{"formula": "HfSiO4", "sg": "I41/amd", "case": "Si-on-Hf antisite defect neighboring Si-site B, charge 0, spin 1/2, about C1 symmetry, nucleus: Si with 5 O at 1.68 to 1.86 Å, part of the defect, 1.68 Å from the atom with the most spin", "xc": "r²SCAN on HSE06 geometries", "remark": "a lower, rearranged state exists; the isotropic part lacks core polarization", "²⁹Si isotropic hf coupling (Axx + Ayy + Azz)/3 [MHz]": 39.1, "anisotropic HF interaction constant b for ²⁹Si (defined by A∥ = a + 2b) [MHz]": 0.94}